First-principles data

## cassiterite (SnO₂), N–N defect pair (N_{O}–N_{O}), charge -1, spin 1/2, about Cs symmetry, nucleus: Sn with 1 N at 2.02 Å and 5 O at 2.08 to 2.10 Å, 4.18 Å from the atom with the most spin, mean of 2 alike
r²SCAN on HSE06 geometries results
remark: the isotropic part lacks core polarization
Fermi contact term of the ¹¹⁹Sn hyperfine interaction: 64.5 MHz
¹¹⁹Sn dipolar hyperfine coupling T (A∥ = a_iso + 2T): 0.99 MHz